PBEsol ΔSCF on r2SCAN+rVV10 geometries gives a surface Zr atom (bonded to 6 O, and to N of the adsorbate; 1.6 Å below the adsorbate-free surface's top heavy atom) beside intact adsorbed SiH2(NHtBu)2 on hydroxylated monoclinic ZrO2(-111), with 4.5 bridging OH per nm² (coverage 0.75 per nm²) (remark: its lab check passed, but had no case like this; its calibration, in a metal, may not carry over; a bond of the surface opens; less sure for a transition metal in a compound) a binding energy Eb of the zirconium 3d5/2 level with respect to the vacuum level of the surface without adsorbates (calibrated to one measured line) of 185.61 eV.